DFT results

amorphous InGaZnO4 (cooled at 3 K/ps), O atom (neighbours Ga at 1.89 Å (which has 5 O), Zn at 2.11 Å (5 O), In at 2.13 Å (6 O), In at 2.25 Å (6 O)), defect-free, quenched sample 8 by r²SCAN (remark: not checked against measurements; a learned potential made the glass) → initial-state O 1s binding-energy shift (relative to its element's mean in the defect-free film) 0.22 eV